Calculated properties

stannite Cu2HgSnS4, As_Hg, 1 in 4
functional: r2SCAN+rVV10
remark: doubtful
net spin moment of the cell: 0.189 μB
largest spin moment on one atom: 0.046 μB

MgCd5Te6 in P2, Bi substituting for Cd (site 3 of 3), 1 in 10
functional: GGA-PBEsol
remark: doubtful
net spin moment of the cell: 0.208 μB
largest spin moment on one atom: 0.049 μB

palmierite-type Ba3Nb2O8, Lu_Ba (6-fold site), 1 in 12
functional: HSE
remark: doubtful
net spin moment of the cell: 0.000 μB
largest spin moment on one atom: 0.000 μB

NaCdVO4 in No. 63, Cl_O (2-fold site), 1 in 16
functional: MGGAC
net spin moment of the cell: 0.982 μB
largest spin moment on one atom: 0.923 μB

MgSiO3 perovskite, Bi_Mg, 1 in 8
functional: TASK
net spin moment of the cell: 0.996 μB
largest spin moment on one atom: 0.534 μB

V3CoGaSe8 in No. 160, P_Se (next to 1 Ga and 3 V), 1 in 16
functional: HSE
net spin moment of the cell: 9 μB
largest spin moment on one atom: 1.665 μB

In2Ga4PSb5 in No. 156, V_P^{0}, 48-atom cell
functional: DFT-LDA
remark: doubtful: the moment doesn't fit the electron count, so bands are partly filled on this k-mesh
net spin moment of the cell: 0.506 μB
largest spin moment on one atom: 0.076 μB

EuHBr in No. 129, Na_Eu, 12.5% Na
functional: LDA (VWN)
net spin moment of the cell: 48 μB
largest spin moment on one atom: 6.750 μB